Task: estimate the HSE06 + spin-orbit coupling result for holes in CuIn2PSe2 in I-4m2.
Answer: highest power factor over relaxation time (with a coefficient of at least 100 microvolt per K, 300 K) 8.1 ×10¹⁰ W/(m K² s)

Q: What does r²SCAN + spin-orbit coupling give for hole carriers in CsCa(N3)3·H2O in P-1 (remark: The holes are so heavy that they may hop rather than move in bands, which the calculation assumes)?
A: The highest power factor over relaxation time (600 K) is 7.1 ×10¹⁰ W/(m K² s) and the highest power factor over relaxation time (900 K) is 8.2 ×10¹⁰ W/(m K² s).

Q: What does HSE06 + spin-orbit coupling give for electrons in Ti2FeNiSb2 in R3m?
A: The highest power factor over relaxation time (300 K) is 35 ×10¹⁰ W/(m K² s), the highest power factor over relaxation time (600 K) is 53 ×10¹⁰ W/(m K² s) and the highest power factor over relaxation time (900 K) is 55 ×10¹⁰ W/(m K² s).

Task: estimate the HSE06 + spin-orbit coupling result for free carriers (electrons) in ordered Sn0.5Ge0.5Te in Pnma.
Answer: highest power factor over relaxation time (with a coefficient of at least 100 microvolt per K, 300 K) 7.3 ×10¹⁰ W/(m K² s), highest power factor over relaxation time (with a coefficient of at least 100 microvolt per K, 600 K) 23 ×10¹⁰ W/(m K² s) and highest power factor over relaxation time (with a coefficient of at least 100 microvolt per K, 900 K) 54 ×10¹⁰ W/(m K² s)